Simulation summary

1. USiB [No. 194], spin-restricted: DFT-r2SCAN ρ_calc 10.66 g/cm^3, cohesive energy of the solid 5.77 eV per atom, electronic DOS g(E_F) 1.696 per eV per atom
2. RhF7 [No. 42]: DFT-r2SCAN theoretical minimum direct energy gap 0.40 eV
3. Hf2Ga [I4/mcm]: DFT-PBE ρ_calc 11.88 g/cm^3, energy above the convex hull of competing phases -8 meV/atom, cohesive energy of the solid 5.55 eV per atom, electronic DOS g(E_F) 0.88 per eV per atom
4. YZr2H7 [I41md]: DFT-r2SCAN ρ_calc 4.98 g/cm^3, cohesive energy of the solid 3.74 eV per atom, electronic DOS g(E_F) 0.094 per eV per atom
5. Mn4CoGa [No. 31]: DFT-r2SCAN formation energy per atom -0.2 eV per atom
6. CsAuCl6 [No. 166]: r2SCAN+rVV10 ρ_calc 3.95 g/cm^3, energy above the convex hull of competing phases 117 meV/atom, cohesive energy of the solid 2.40 eV per atom
7. TiMnFe2Sb2 [No. 25]: DFT-PBE magnetization M 0.0 μB/atom
8. AgAuBr4 [P-1]: HSEsol theoretical minimum direct energy gap 1.72 eV, ρ_calc 5.65 g/cm^3
9. Ni3Fe2O6 [No. 12]: r2SCAN+U volume per atom 10 Å3/atom
10. TiO2 [No. 60], start: r²SCAN: G₀W₀@r2SCAN smallest vertical quasi-particle gap at the G₀W₀ level with an r²SCAN reference 3.64 eV, E_g,dir − E_g (G0W0 on r2SCAN) 0.00 eV [experiment: TiO2 (anatase, I41/amd): smallest direct gap = 3.5 eV]
11. SrVHO2 [P4/mmm]: r2SCAN linear response, Monte Carlo T_N (linear response) 463 K [experiment: Néel temperature = 378 K]
12. Rb2NaMnBr6 [No. 87]: r2SCAN+U frozen-geometry energy gain of ferromagnetic over antiparallel order 7.8 meV per magnetic atom, Δ(E_↑↓ − E_↑↑) per 1% increase in cell volume -0.10 meV per magnetic atom, volume change on going from antiparallel to parallel spin order -0.03 %, FM/AFM ratio of local magnetic moment magnitudes 1.00